DFT results

MgLaPtGe2 [I-4m2, no. 119], Au substituting for Pt, 1/5 substitution
functional: HSE06 hybrid DFT
substitutional energy: 1.0 eV